crystal, space group, case, method, remark, E_surf [J/m2]
Ca3CdSe4, Pm-3m, (100) surface, r2SCAN+rVV10, -, 0.48
tetragonal MgCu2Si2 (102), I4/mmm, -, r2SCAN, -, 1.14
CaMgZnAs2, P3m1, (11-20) surface, r2SCAN, -, 0.82
cubic Ir2Si (111), Fm-3m, -, r2SCAN, -, 2.29
kesterite Cu2ZnSnS4 (213), -, -, r2SCAN, may be polar, 0.55
trigonal W2As3TeSe3 (11-23), P312, -, r2SCAN+rVV10, perhaps lowered by a distortion, 0.70
rhombohedral Ac2FeAlO6 (11-26), R-3, -, r2SCAN+U, -, 1.45
tetragonal NaAgSnTe2 (112), P4/nmm, -, r2SCAN+rVV10, -, 0.43
tetragonal RuIr2Ga4Sn (001), P-4n2, -, r2SCAN, -, 1.61
rhombohedral Sr3Sc4O9 (02-27), R3, -, r2SCAN, -, 1.23
hexagonal Mn3Fe2Ge3 (11-22), P6_3/mcm, -, r2SCAN, -, 1.30
orthorhombic antiperovskite Ca3PN (210), -, -, r2SCAN, -, 1.13
tetragonal SrGeN2 (110), I-42d, -, r2SCAN, -, 1.19
tetragonal In8As7NS32 (101), P-4, -, r2SCAN+rVV10, perhaps lowered by a distortion, 0.48
orthorhombic Sc2NiGa2 (111), Amm2, no spin, r2SCAN, -, 1.35
CaAlCrO4, Pnma, (201) surface, r2SCAN, -, 1.85